DFT results

At the DFT (r2SCAN) level, P-doped Σ11 (113)[11̄0] symmetric tilt grain boundary in fcc Rh (substituting for Rh 1.3 Å from the boundary plane, one solute atom per 0.84 nm²) (remark: this method missed its lab check) shows an energy of the segregated solute minus that of the solute on a substitutional site in bulk Rh of -0.68 eV.

At the DFT (r2SCAN) level, F at the coincidence interface of Rh(111) with β-Si3N4(0001) (most stable interstitial site, one solute atom per 1.56 nm², matched at 25:3 surface cells, rotated by 30°, Si3N4 strained by 2% and 2%) (remark: not checked against measurements; an idealized interface, with no sites tried inside the Si3N4) shows an energy of the segregated solute minus that of the solute on a substitutional site in bulk Rh of -2.85 eV.

At the RPBE level, Cl at the Rh/TiN coincidence phase boundary with (111) planes facing each other and N-terminated TiN (one solute atom per 1.00 nm², matched at 16:13 surface cells, rotated by 13.9°, TiN strained by -0.4% and -0.4%) (remark: not checked against measurements; an idealized interface, with no sites tried inside the TiN) shows a lowest segregation energy, referenced to a substitutional site in bulk Rh (negative values favour segregation) of -1.43 eV.

At the RPBE level, Co at the Rh(111)/3C-SiC(111) coincidence interface with Si-terminated SiC (one solute atom per 0.75 nm², matched at 4:3 surface cells, rotated by 30°, SiC strained by 0.7% and 0.7%) (remark: not checked against measurements; an idealized interface, with no sites tried inside the SiC) shows a lowest segregation energy, referenced to a substitutional site in bulk Rh (negative values favour segregation) of -0.01 eV.